Calculations on the surface reaction MoO2F2_ads → MoO2F_ads + F_ads on Mo(110) with 23.2 × 10¹⁴ cm⁻² of preadsorbed B (slab area 1.12 × 10⁻¹⁴ cm² per cell) with RPBE//rev-vdW-DF2 (remark: the reactant is unbound in this method, so this means little) yield an intrinsic activation energy of the surface step, from the adsorbed reactant of 0.44 eV.
With rev-vdW-DF2, we obtain for solid Co(tBu-amd)2 (molecular crystal, space group Aea2, 2 formula units per primitive cell) (remark: this method missed its lab check on differences between like compounds; this functional's sublimation energies depend on the pseudopotentials) a magnitude of the static lattice energy (vibrations neglected) of 127.8 kJ mol⁻¹, a heat of sublimation at 298 K of 121.9 kJ mol⁻¹, an energy required to separate the crystal into isolated molecules frozen at their crystal geometry of 136.9 kJ mol⁻¹ and an energy of the gas-phase optimised molecule relative to the isolated molecule in its crystal conformation of -9.2 kJ mol⁻¹.
With r2SCAN+rVV10, we obtain for a (100)-cut slab of B1-AlN (Fm-3m) with 6 cationic layers and vacuum on both sides (clean surface) (remark: the same calculation in HSE06 missed its lab check; the k-mesh can miss a band edge) an average bulk-referenced IP of the two surfaces of 4.83 eV.
With r2SCAN meta-GGA, we obtain for the Σ3 (110) twist grain boundary in bcc Ta (remark: this method missed its lab check) a γ_GB of 0.273 J/m^2 and an area-normalized excess volume of 0.03 Å.
Calculations on a neutral Co atom interacting with a neutral Pt atom in vacuum (lowest electronic state found, relative to the separated-atom limit) with scalar-relativistic LDA (remark: not checked against measurements; lacks spin-orbit coupling, which matters here) yield an interaction potential at an internuclear distance of 1 Å of 144.2 eV, an interaction potential at an internuclear distance of 1.1 Å of 86.27 eV, an interaction potential at an internuclear distance of 1.2 Å of 51.20 eV, an interaction potential at an internuclear distance of 1.3 Å of 29.52 eV, an interaction potential at an internuclear distance of 1.4 Å of 16.00 eV and an interaction potential at an internuclear distance of 1.5 Å of 7.555 eV.
Calculations on monoclinic HfO2, space group P21/c (in-plane lattice fixed to the polar phase's (111) plane at +2% biaxial strain, most stable orientation of this phase) with r2SCAN meta-GGA (remark: not checked against measurements) yield a shortest pseudocubic lattice parameter of 4.946 Å, a second-longest pseudocubic lattice parameter of 5.114 Å and a pseudocubic long-axis length of 5.310 Å.
With r2SCAN meta-GGA, we obtain for an O atom (bonded to 1 In and 2 Ga; 3.41 Å from the defect) at an O vacancy holding two H (charge 0; as two H on metals; the missing O was bonded to 2 Ga and 1 Zn; nearest metals Ga at 1.9 Å, Zn at 1.9 Å, Ga at 2.2 Å, Ga at 2.8 Å and In at 3.6 Å) in amorphous 2:1:1 indium-gallium-zinc oxide (remark: such values missed their lab check; a learned potential made the glass; includes a lasting rearrangement of the glass) a C_Q(¹⁷O) of 5.35 MHz and a quadrupolar asymmetry parameter η_Q of 0.38.
Calculations on Mg on Ti's site in amorphous TiSi (mean over sites) with RPBE on r2SCAN geometries (remark: not checked against measurements; a learned potential made the glass; sites were chosen for an easy hop of the host's atom) yield a migration barrier into a neighboring Ti vacancy of 0.37 eV.